Simulation summary

Task: estimate the r2SCAN result for RhLiZnGa (space group P-1) (2 + 2 superlattice).
Answer: heat of formation -0.46 eV/atom

Q: What does r²SCAN-L give for ZrNi2Si2 (space group I4/mmm) (remark: doubtful: it includes the strain energy of another functional's geometry)?
A: The heat of formation is -0.76 eV/atom.

Q: What does mBEEF give for ScAlTe2 (space group P-6m2) ((2,2) superlattice)?
A: The heat of formation is -0.68 eV/atom.

Task: estimate the LDA result for BaSrAu2P2 (space group I-4m2) ((1,1) superlattice) (remark: doubtful: it includes the strain energy of another functional's geometry).
Answer: heat of formation -0.87 eV/atom

Task: estimate the r2SCAN result for Nb4C3 (space group R-3m).
Answer: heat of formation -0.70 eV/atom

Task: estimate the PBEsol result for HfPdSi (space group Pnma).
Answer: heat of formation -1.03 eV/atom

Q: What does AM05 give for Sc3TiNiPt (space group P4/mmm) ((1,1) superlattice) (remark: doubtful: it includes the strain energy of another functional's geometry)?
A: The heat of formation is -0.50 eV/atom.

Q: What does r²SCAN+rVV10 give for B2 RhIn?
A: The heat of formation is -0.51 eV/atom.

Q: What does SG4 give for CdPbAsP (space group I2_12_12_1) ((1,1) superlattice)?
A: The heat of formation is 0.15 eV/atom.

Q: What does SevenNet-l3i5 (machine-learned potential) give for MgZnC (space group P3m1) ((3,3) superlattice)?
A: The heat of formation is 0.32 eV/atom.

Task: estimate the LDA result for WVS4 (space group Cmm2) (remark: doubtful: it includes the strain energy of another functional's geometry).
Answer: heat of formation -1.04 eV/atom

Task: estimate the r2SCAN result for Ba2Ca4SeTe5 (space group C2/m).
Answer: heat of formation -1.99 eV/atom

Task: estimate the PET-OMat-S (machine-learned potential) result for RuPtCuAl3 (space group Cmmm) ((2,2) superlattice).
Answer: heat of formation -0.65 eV/atom

Q: What does HSE06 give for Ta4FeCo (space group I422) (remark: doubtful: it includes the strain energy of another functional's geometry)?
A: The heat of formation is 0.14 eV/atom.

Task: estimate the mBEEF result for TaMoRu2Si2 (space group Pmm2) ((2,2) superlattice).
Answer: heat of formation -0.42 eV/atom

Q: What does PBEsol give for U2AsPS2 (space group P4/nmm) ((1,1) superlattice)?
A: The heat of formation is -1.16 eV/atom.